Mg3AsN (P4/mbm) by r2SCAN -> mean Bader charge (Mg) 1.67 e, mean Bader charge (As) -2.46 e, mean Bader charge (N) -2.54 e
NiRh4Al5 (#123) by r2SCAN -> mean Bader charge (Ni) -1.69 e, mean Bader charge (Rh) -2.12 e, mean Bader charge (Al) 2.04 e
BaAg2Te2 (#164) by r2SCAN+rVV10 -> mean Bader charge (Ag) 0.15 e, mean Bader charge (Ba) 1.37 e, mean Bader charge (Te) -0.83 e
Ba2Sr2Ca5 (#12) by r2SCAN -> mean Bader charge (Ba) 0.26 e, mean Bader charge (Sr) 0.63 e, mean Bader charge (Ca) -0.36 e
VF3 (P21/c) by r2SCAN+U -> mean Bader charge (V) 2.16 e, mean Bader charge (F) -0.72 e
KCuPu2Te4 (#63) by r2SCAN+rVV10 -> mean Bader charge (K) 0.81 e, mean Bader charge (Cu) 0.18 e, mean Bader charge (Pu) 1.58 e, mean Bader charge (Te) -1.04 e
NaFeW2O8 (#13) by r2SCAN+U -> mean Bader charge (Na) 0.90 e, mean Bader charge (Fe) 1.99 e, mean Bader charge (W) 3.16 e, mean Bader charge (O) -1.15 e
Cs2WBr2Cl4 (I4/mmm) by r2SCAN+U+rVV10 -> mean Bader charge (Cs) 0.87 e, mean Bader charge (W) 2.05 e, mean Bader charge (Br) -0.61 e, mean Bader charge (Cl) -0.64 e
TlAg2CrCl8 (#10) by r2SCAN+U+rVV10 -> mean Bader charge (Tl) 1.36 e, mean Bader charge (Ag) 0.68 e, mean Bader charge (Cr) 1.65 e, mean Bader charge (Cl) -0.55 e
Ca3Ag6In5 (#71) by r2SCAN -> mean Bader charge (Ca) 1.41 e, mean Bader charge (Ag) -0.57 e, mean Bader charge (In) -0.16 e
Ca3ZnSc3S8 (R-3m) by r2SCAN -> mean Bader charge (Ca) 1.49 e, mean Bader charge (Zn) 1.03 e, mean Bader charge (Sc) 1.83 e, mean Bader charge (S) -1.37 e
Sr2MnHfS5 (#36) by r2SCAN -> mean Bader charge (Sr) 1.55 e, mean Bader charge (Mn) 1.18 e, mean Bader charge (Hf) 2.26 e, mean Bader charge (S) -1.31 e